Zr2NbN3 in Immm was studied in MACE-MPA-0 (machine-learned potential), where its ΔEf equals -1.49 eV/atom.

Within PBE, FeCoPt in Imm2 (remark: doubtful: it includes the strain energy of another functional's geometry) is found to have a ΔEf of -0.06 eV/atom.

Within PW91, CoNi3Ge2Si2 in Pm (remark: doubtful: it includes the strain energy of another functional's geometry) is found to have a ΔEf of -0.38 eV/atom.

Within PBEsol, Ti3CrW2N6 in P-6 is found to have a ΔEf of -1.08 eV/atom.

Within PET-OMAD-S (machine-learned potential), Ag3In3SnSb in Pm is found to have a ΔEf of 0.02 eV/atom.

Within PBEsol, TlRbH2 in P4/mmm is found to have a ΔEf of 0.19 eV/atom.

ScAlB2N4 in Pm was studied in PET-OMat-S (machine-learned potential), where its ΔEf equals -1.05 eV/atom.

Pt3Fe3Co2 in P-4m2 was studied in LDA (remark: doubtful: it includes the strain energy of another functional's geometry), where its ΔEf equals -0.04 eV/atom.

WVS2Se2 in P3m1 was studied in PBE+D3(BJ), where its ΔEf equals -0.80 eV/atom.

Ge3Sb4 in P63/m was studied in TPSS (remark: doubtful: it includes the strain energy of another functional's geometry), where its ΔEf equals 0.25 eV/atom.

Within LDA, LaPbAlNbO6 in F-43m is found to have a ΔEf of -2.91 eV/atom.

Within r2SCAN, Ga2Al3P5 in R3m is found to have a ΔEf of -0.66 eV/atom.

CrAlHfN3 in I4mm was studied in SCAN (remark: doubtful: the cell isn't fully relaxed), where its ΔEf equals -1.26 eV/atom.

Within vdW-DF-C09, CoPtCu2 in P4mm (remark: doubtful: it includes the strain energy of another functional's geometry) is found to have a ΔEf of 0.01 eV/atom.

B2 CaCd in Pm-3m was studied in SevenNet-l3i5 (machine-learned potential), where its ΔEf equals -0.36 eV/atom.

Within LDA, SnZnO2 in P4mm is found to have a ΔEf of -1.28 eV/atom.

PtMoSe2Te2 in P3m1 was studied in PBE+D3(BJ), where its ΔEf equals -0.19 eV/atom.

CdSn3O4 in P4mm was studied in SevenNet-l3i5 (machine-learned potential) (remark: doubtful: it includes the strain energy of another functional's geometry), where its ΔEf equals -1.12 eV/atom.

Within PET-OMat-S (machine-learned potential), Fe2Co2Ni in I4mm is found to have a ΔEf of 0.04 eV/atom.

Within PBEsol, ZrNbSi4 in C2/m is found to have a ΔEf of -0.62 eV/atom.

Within r2SCAN, Ta2Se5 in C2/m is found to have a ΔEf of -0.54 eV/atom.

Within PBE, GeSb2Te4 (GST124) in I-4m2 (remark: doubtful: it includes the strain energy of another functional's geometry) is found to have a ΔEf of 0.01 eV/atom. In the lab, GeSb2Te4 (phase not stated) shows a formation enthalpy of -92 kJ/mol.

Within PBEsol, KBiHf2O6 in Amm2 is found to have a ΔEf of -2.79 eV/atom.

MgCdCa2O4 in P3m1 was studied in PBE, where its ΔEf equals -2.32 eV/atom.

GeSi4C4Sn in P3m1 was studied in r2SCAN, where its ΔEf equals 0.21 eV/atom.

Within LDA, ScGa2AlS6 in R3 is found to have a ΔEf of -1.13 eV/atom.

Within MACE-MPA-0 (machine-learned potential), a sheet of SnBiSbTe4 is found to have a ΔEf of -0.24 eV/atom.

Ge3SiO8 in Cc was studied in PBE, where its ΔEf equals -1.85 eV/atom.

Within PBE, NdFe4As12 in Im-3 is found to have a ΔEf of -0.38 eV/atom.

Within PBE, VBi6P4 in P63mc is found to have a ΔEf of 0.16 eV/atom.

RuCoPdSi6 in I4mm was studied in PBEsol, where its ΔEf equals -0.40 eV/atom.

RbAlSiO4 in P63 was studied in r2SCAN (remark: doubtful: it includes the strain energy of another functional's geometry), where its ΔEf equals -3.06 eV/atom.